DFT results

InNaPo2 in I4/mcm, tetragonal / DFT-HSE06 / calculated VBM–CBM gap: 0.8 eV
Mg9Sc2Sr in R-3m, rhombohedral / DFT-r2SCAN / calculated VBM–CBM gap: 0.0 eV
Ag2La2O2SeS in P4mm, tetragonal / DFT-HSE06 / calculated VBM–CBM gap: 2.2 eV
Ti2BaF10 in C2/c, monoclinic / DFT-HSE06 / calculated VBM–CBM gap: 6.2 eV
C15H12N2O3 in P2_1, monoclinic / DFT-HSE06 / calculated VBM–CBM gap: 4.5 eV
Li6Pd2O7 in P-1 / DFT-HSE06 / calculated VBM–CBM gap: 2.4 eV
FeCaBaSe3 in Cmcm, orthorhombic / DFT-HSE06 / calculated VBM–CBM gap: 2.4 eV
Ni12TaGe3 in P4/mmm, tetragonal / DFT-r2SCAN / calculated VBM–CBM gap: 0.0 eV
Sr2HoMoO6 in P21/c / r²SCAN+U (remark: 4f levels left out) / calculated VBM–CBM gap: 1.0 eV
Sn2KSe4 in Cm, monoclinic / DFT-HSE06 / calculated VBM–CBM gap: 2.0 eV
Eu2CaI6 in P-31m, trigonal / r²SCAN+rVV10 / calculated VBM–CBM gap: 1.2 eV
YCs3F7 in Cm, monoclinic / DFT-HSE06 / calculated VBM–CBM gap: 3.0 eV
Sr3Sb2 in P-3m1, trigonal / r²SCAN+rVV10 / calculated VBM–CBM gap: 0.7 eV
AuRhTe4 in P2/m / r²SCAN+rVV10 / calculated VBM–CBM gap: 0.0 eV
Pb2Cd2EuSr in P3m1, trigonal / DFT-HSE06 / calculated VBM–CBM gap: 0.0 eV
tetragonal CoSe / DFT-HSE06 / calculated VBM–CBM gap: 0.1 eV